[r2SCAN+rVV10] Na/1H-WSe₂ free-standing monolayer with two adjacent top-face Se monovacancies (one Na atom) (remark: this method missed its lab check): E_b at the lowest-energy site, relative to the free atom (positive = bound) = 2.12 eV, ΔE_TS for atom permeation, referenced to the gas-phase atom = 3.83 eV, E_f at the lowest-energy site (μ_Na = bulk Na) = -0.99 eV, energy change on moving one Na atom from the bulk to the transition state for crossing the sheet = 4.96 eV, energy at the most stable site relative to an adatom on the pristine sheet = -1.32 eV, relative energy of the pass-through transition state (zero: adatom on pristine sheet) = 4.63 eV
[B2GP-PLYP-D3(BJ)//ωB97X-D3(BJ)] reaction SiH₂=NH(g) + e⁻ → SiHNH(g) + H⁺(g) + 2e⁻, parent molecule: silanimine (remark: not checked against measurements): E_th (thermochemical, 0 K) = 16.93 eV
[PBEsol + harmonic transition-state theory on rescaled r2SCAN geometries and vibrations] CoAl (Pm-3m), carbon interstitial migration (remark: not checked against measurements; run without spin, though r2SCAN would give the crystal moments): log10 diffusivity (m²/s, T = 100 °C) = -15.1, log10 diffusivity (m²/s, T = 400 °C) = -11.3, log10 diffusivity (m²/s, T = 800 °C) = -9.5, Arrhenius activation energy E_a of diffusion at 400 °C = 0.65 eV, common logarithm of the diffusion frequency factor D₀ in m²/s at 400 °C = -6.4
[ωB97M-V//ωB97X-D3(BJ)] gas-phase dissociative ionization e⁻ + IrCp(SMe2) → IrCp + Me2S⁺ + 2 e⁻ (remark: not checked against measurements; a ground state's spin is unsure): E_th (thermochemical, 0 K) = 10.57 eV
[PBE0-D3(BJ)] gas-phase reaction Ti(NMe2)3(acac) → Ti(NMe2)3 + acac, acac: acetylacetonato: minimum Ti-O distance to the leaving ligand in the reactant = 2.045 Å, longest Ti-O bond length to the leaving ligand in the reactant = 2.104 Å, sum of Wiberg-Mayer bond orders to the leaving ligand = 0.76, net Bader charge on the leaving group in the reactant = -0.74 e, vertical electronic dissociation energy (unrelaxed fragments) = 547 kJ mol⁻¹
[ωB97M-V//r2SCAN+rVV10] Si(100)-(2×1) with NH₂-Si-Si-H dimers, all oriented the same way along the row, reaction N-H* + Hf(NEtMe)4 → N-Hf(NEtMe)3* + HNEtMe (first ligand exchange), lateral cell area of 1.18 nm² (remark: r2SCAN+rVV10 missed its lab check on barriers): E_a,overall incl. desorption (largest energy increase from any state to a later one) = 0.54 eV
[HSE06 on r2SCAN geometries] amorphous InGaZnO₄, O atom (bonded to 1 In and 3 Zn; 2.91 Å from the defect) at interstitial H (charge -1; as H on metal; nearest metals Zn at 1.6 Å, Ga at 1.9 Å, Zn at 2.7 Å, Zn at 3.0 Å and Zn at 3.6 Å) (remark: such values missed their lab check; a learned potential made the glass; usually not the lowest form at this charge): ¹⁷O quadrupole coupling constant (C_Q) = 3.43 MHz
[r2SCAN-D4/SMD//B3LYP-D4 with no outer waters] the aqueous equilibrium [Zn(H2O)6]²⁺ + C2H7NO ⇌ [Zn(C2H7NO)(H2O)4]²⁺ + 2 H2O, ligand, in any protonation state: ethanolamine (remark: the same calculation in ωB97M-V/SMD missed its lab check; the method's mean absolute error on like measurements is 8.8 log units): log stability constant (log₁₀ K) at 25 °C = 6.3
[transition-state theory on ωB97M(2)//PBE0-D3(BJ)] gas-phase reaction Sn(OMe)4 + NH3 → Sn(NH2)(OMe)3 + MeOH (remark: not checked against measurements; the saddle lies below the separated products; the reactants first form a complex; the barrier from the reactants' complex may be much higher): log10(k_obs/s⁻¹) under pseudo-first-order conditions, 100 Pa co-reactant, 200 °C = 1.2, log10(k_obs/s⁻¹) under pseudo-first-order conditions, 100 Pa co-reactant, 300 °C = 1.4, log10(k_obs/s⁻¹) under pseudo-first-order conditions, 100 Pa co-reactant, 400 °C = 1.6
[transition-state theory on r2SCAN+rVV10] a-HfO₂ slab with 6.7 surface OH per nm², reaction OH* + BuPO3H2 → O2P(OH)Bu* + H2O (BuPO3H2 = butylphosphonic acid), 1.19 nm² surface unit cell, gas-phase pressure of 10 Pa (remark: not checked against measurements; one patch of a glass that a learned potential made; with estimated vibrations): Arrhenius activation energy for product desorption into the gas phase at 250 °C = 0.55 eV, log10 of the prefactor of desorption of the gaseous product in s⁻¹ at 250 °C = 17.0, log10 k in s⁻¹ for the product desorption step at 250 °C = 11.7
[r2SCAN] amorphous Ga-Zn-O with Ga:Zn = 1:2, O atom (neighbours Ga at 1.81 Å (which has 4 O), Ga at 1.88 Å (3 O), Zn at 1.93 Å (4 O); 2.65 Å from the defect) at an O vacancy (charge +1; the missing O was bonded to 2 Ga and 2 Zn; nearest metals Ga at 1.7 Å, Zn at 2.4 Å, Zn at 2.7 Å, Ga at 2.9 Å and Zn at 3.3 Å) (remark: a learned potential made the glass; it may ionize in a larger cell; this form is never the stable one in HSE06): local s spin magnetization inside the PAW sphere = 0.008 electrons, p spin population ρ_p inside the atom's PAW sphere = 0.058 electrons
[LAK ΔSCF on r2SCAN geometries] amorphous In-Ga-Zn oxide (In:Ga:Zn = 2:1:3), metal atom (of those within 4 Å) whose 1s level changes most at an O vacancy (charge +2) (remark: not checked against measurements; a learned potential made the glass): intersite spread in the chemical shift of the In 3d photoelectron binding energy (1σ, restricted to the 4 sites where that atom is In) = 0.29 eV
[a collision-limit estimate on ωB97M-V//PBE0-D3(BJ)] the gas-phase reaction MoOI4 → MoOI3 + I (remark: not checked against measurements; spin-contaminated): log₁₀ of the upper-bound high-pressure-limit rate coefficient in s⁻¹ at 200 °C = 10.8, log₁₀ of the upper-bound high-pressure-limit rate coefficient in s⁻¹ at 300 °C = 11.9, log₁₀ of the upper-bound high-pressure-limit rate coefficient in s⁻¹ at 400 °C = 12.6
[transition-state theory on rev-vdW-DF2//r2SCAN+rVV10] clean (110) surface of tungsten, (cyclopentadienyl)tris(dimethylamido)hafnium adsorbed on a full inhibitor layer of butyl(dimethylamino)dimethylsilane (bound by SiMe2(nBu)(NMe2) → SiC8H20N* + ½ H2; 2.0 per nm²), less one molecule per cell,, slab cell with a surface area of 1.48 nm² (remark: not checked against measurements; it binds more strongly between the inhibitors; rates may be too high at low temperature; with estimated vibrations): Arrhenius E_a for molecular desorption at 250 °C = 0.70 eV, log10 of the rate constant for non-dissociative desorption in s⁻¹ at 150 °C = 10.7, log10 of the rate constant for non-dissociative desorption in s⁻¹ at 250 °C = 12.3
[ωB97M-V//ωB97X-D3(BJ)] gaseous BrF3, name: bromine trifluoride (remark: not checked against measurements; spin-contaminated): E(neutral) − E(anion) at the anion's equilibrium geometry = 5.03 eV
[r2SCAN] B substituting for Si at the coincidence interface of tetragonal MoSi₂(110) with Ti-terminated TiN(111), 1 solute per 0.71 nm², 4:9 surface unit cell match, twist angle 0.1°, TiN strain 0.9% and 0.6% (remark: not checked against measurements; an idealized interface, with no sites tried inside the TiN; the conductor would break within itself first): free-surface segregation energy from a substitutional site in bulk MoSi₂ (negative if bound), solute on the MoSi₂ fracture surface = -0.37 eV
[r2SCAN ΔSCF on r2SCAN+rVV10 geometries] OH-terminated bixbyite Y₂O₃(111) with a bridging OH density of 3.1 nm⁻², Cl atom (in Cl3Hf; bonded to Hf; accepting an H bond from O) of the adsorbed product of the step O-H* + HfCl4 → O-HfCl3* + HCl, adsorbate coverage of 0.52 per nm² (remark: its lab check passed, but had no case like this; the product may have lower forms): Cl 2p3/2 XPS peak position on a binding-energy scale zeroed at the adsorbate-free surface's vacuum level and calibrated with one measured line = 203.01 eV
[harmonic transition-state theory on optB88-vdW//rev-vdW-DF2] cyclo[CCH₂CH₂CHCCH₂CH₂CH]* + O* → cyclo[CCH₂CH₂CHCCHCH₂CH]* + OH* on Ir(111) (remark: the same calculation in rev-vdW-DF2 missed its lab check on barriers): log10(k_f/s⁻¹) at 200 °C, per site at unit coverages = 1.0, log10(k_f/s⁻¹) at 300 °C, per site at unit coverages = 3.2, log10(k_f/s⁻¹) at 400 °C, per site at unit coverages = 4.7, log₁₀(k_−1/s⁻¹), reverse step, per site with θ = 1 for each reacting adsorbate, T = 300 °C = 2.3
[r2SCAN ΔSCF on r2SCAN+rVV10 geometries] bare (001) surface of C54-TiSi₂, C atom (bonded to H and 2 C, and to Ti of the surface; one of 3 alike) of intact adsorbed Pt(MeCp)Me3, adsorbate coverage of 0.64 per nm² (remark: not checked against measurements; the thin slab distorts; the surface is metastable, as it has a lower form; partly dissociated, with a bond stretched by over 18%; at best metastable, as a reacted form is lower): core-level C 1s binding-energy shift (relative to C bonded to H, 2 C and Pt in gaseous Pt(MeCp)Me3, 1.41, 1.43 and 2.33 Å from its heavy neighbours, after adding the adsorbate-free surface's work function) = -2.03 eV, initial-state part of the C 1s shift (relative to C bonded to H, 2 C and Pt in gaseous Pt(MeCp)Me3, 1.41, 1.43 and 2.33 Å from its heavy neighbours, after adding the adsorbate-free surface's work function) = 0.27 eV, final-state (screening) part of the C 1s shift (relative to C bonded to H, 2 C and Pt in gaseous Pt(MeCp)Me3, 1.41, 1.43 and 2.33 Å from its heavy neighbours, after adding the adsorbate-free surface's work function) = -2.30 eV
[optB88-vdW//rev-vdW-DF2] the reaction CH4* → CH3* + H* on Ru(0001) (remark: the same calculation in rev-vdW-DF2 missed its lab check): forward activation barrier from the adsorbed reactant = 0.75 eV, apparent activation energy relative to the gas-phase reactant = 0.59 eV
[r2SCAN] amorphous In-Ga-Zn-O (In:Ga:Zn = 3:1:2), O atom (bonded to 2 In and 1 Ga; 3.05 Å from the defect) at interstitial H (charge -1; as H on metal; nearest metals In at 1.7 Å, In at 3.1 Å, In at 3.3 Å, Ga at 3.6 Å and Zn at 3.7 Å) (remark: such values missed their lab check; a learned potential made the glass; usually not the lowest form at this charge): ¹⁷O quadrupole coupling constant (C_Q) = 5.21 MHz, electric field gradient asymmetry parameter = 0.53
[RPBE] Σ5 (001) twist grain boundary in rock-salt TiN (remark: not checked against measurements; the cut leaves faces that lie above the crystal's plain ones): separation work = 0.75 J m-2
[r2SCAN ΔSCF] alpha-quartz SiO2 (P3221), Se on O's site, charge 0, atom: Si with 3 O at 1.61 to 1.62 Å and 1 Se at 2.21 Å, 2.2 Å from the defect (remark: such values missed their lab check; the frozen core may make Si's shifts 10 to 20% too large): E_B(Si 2p) − E_B(Si 2p, perfect crystal) = -0.50 eV, Si 2p initial-state CLS vs. defect-free bulk = 0.02 eV, screening contribution to the Si 2p binding-energy shift with respect to the pristine crystal = -0.52 eV
[PBEsol] bcc Mo(110) / 4 atomic planes of Mo2N (fcc metal with ordered N in half of its octahedral holes)(001) / bcc Mo(110) junction, bottom-up layer order, 8:3:8 surface meshes in the common cell, largest strain 3.2%, in-plane misorientation of close-packed rows 8° between layers 1 and 2 and 8° between layers 2 and 3 (remark: the same calculation in r2SCAN missed its lab check; an idealized interface; a layer is distorted or partly rebuilt; a lower structure may exist): work of adhesion per unit area of the upper Mo to the Mo₂N = 4.37 J m-2